Formula & Symmetry & Method & Remark & Result \\
\hline
Fe$_2$Ba$_3$O$_7$ & I4/mmm, #139 & r²SCAN+U & the magnetic order is undecided & largest site-resolved magnetic moment 3.53 μB; μ$_{0M}$ 0.56 T; magnitude of the spin polarisation of the Fermi-level density of states 100 %; energy advantage of parallel spin alignment over the best alternative arrangement 1 meV per magnetic atom \\
Pt$_3$NiMo$_4$ & Pmmn, #59 & r²SCAN & the magnetic order is undecided & largest site-resolved magnetic moment 0.22 μB; μ$_{0M}$ 0.00 T; magnitude of the spin polarisation of the Fermi-level density of states 0.00 %; energy advantage of parallel spin alignment over the best alternative arrangement -1 meV per magnetic atom \\
Ti2Ni7 & P-31m & r²SCAN & - & largest site-resolved magnetic moment 1.10 μB; μ$_{0M}$ 0.06 T; magnitude of the spin polarisation of the Fermi-level density of states 57 %; energy advantage of parallel spin alignment over the best alternative arrangement 6 meV per magnetic atom \\
ZnMn$_2$C & P6$_3$/mmc, #194 & r²SCAN & the magnetic order is undecided & largest site-resolved magnetic moment 2.55 μB; μ$_{0M}$ 0.00 T; magnitude of the spin polarisation of the Fermi-level density of states 0.00 %; energy advantage of parallel spin alignment over the best alternative arrangement -3 meV per magnetic atom \\
WMnAg$_2$O$_6$ & P$\bar{3}$1c, #163 & HSE06+D3 & - & largest site-resolved magnetic moment 2.60 μB; μ$_{0M}$ 0.00 T; energy advantage of parallel spin alignment over the best alternative arrangement -1 meV per magnetic atom \\
Fe$_2$Mn$_3$Ge$_2$Si & Cmcm, #63 & r²SCAN & - & largest site-resolved magnetic moment 3.37 μB; μ$_{0M}$ 1.56 T; magnitude of the spin polarisation of the Fermi-level density of states 44 %; energy advantage of parallel spin alignment over the best alternative arrangement 27 meV per magnetic atom \\
Cd$_3$Co$_3$Sc$_4$ & P4/mmm, #123 & r²SCAN & - & largest site-resolved magnetic moment 1.33 μB; μ$_{0M}$ 0.00 T; magnitude of the spin polarisation of the Fermi-level density of states 0.00 %; energy advantage of parallel spin alignment over the best alternative arrangement -8 meV per magnetic atom \\
VTi$_4$O$_8$ & P1, #1 & r²SCAN+U & - & largest site-resolved magnetic moment 1.87 μB; μ$_{0M}$ 0.00 T; energy advantage of parallel spin alignment over the best alternative arrangement -13 meV per magnetic atom \\